Simulation summary

## Pca2₁ ZrO2 with 6.25% Ti on the cation sites, mechanically free, single Zr30Ti2O64 SQS, monodomain, long axis as 1, polarization as 3, sign of P taken from the fluorite reference
LDA results
remark: not checked against measurements
elastic stiffness constant C11: 382 GPa
elastic stiffness constant C22: 386 GPa
elastic stiffness constant C33: 369 GPa
elastic stiffness constant C23: 127 GPa
elastic stiffness constant C13: 116 GPa
elastic stiffness constant C12: 153 GPa